Simulation summary

Compound & System & Theory & Remark & Bader net atomic charge (NAC) of Al [e] & Σq_Bader over the ligands [e] & Outward displacement of the Al atom [Å] & Smallest bond length linking the aluminum atom to the surface [Å] & Number of surface bonds retained by the Al atom \\
\hline
bare amorphous Al2O3 & top Al atom (originally bonded to 3 O) carrying 2 CH3COO (the surface has 2 H on its O atoms), 1.11 nm² cell & r²SCAN+rVV10 & one patch of a glass that a learned potential made & 2.60 & -1.77 & 0.66 & 1.77 & 3 \\